Simulation summary

* NaSbBr2F2 (space group Cmm2): HSE06, on the structure from r2SCAN, of the electrons alone, at long wavelengths birefringence Δn calculated with HSE06 0.612, index of refraction calculated with HSE06 1.788
* HgGaF₄ (space group #14): HSE06, on the structure from r2SCAN, of the electrons alone, at long wavelengths birefringence Δn calculated with HSE06 0.197, index of refraction calculated with HSE06 1.621
* ScOF (space group #29): HSE06, on the structure from r2SCAN, of the electrons alone, at long wavelengths birefringence Δn calculated with HSE06 0.161, index of refraction calculated with HSE06 1.821